DFT results

Formula; Case; Theory; Remark; Lowest-formation-energy charge state with the Fermi level at the valence band edge of 4H-SiC [e]; Most stable charge state when EF lies at the CBM of 4H-SiC [e]
Si vacancy near the SiO2 interface on both polar faces of 4H-SiC (model 4); C-coordinated site (CN = 4) in 4H-SiC, d = 6.4 Å from interface 2, (000-1) C face in contact with SiO2; hybrid DFT (HSE06); "one site in one model; shallow levels aren't counted; the defect moves or rebonds away from this site; a broken-symmetry spin state"; 2; -3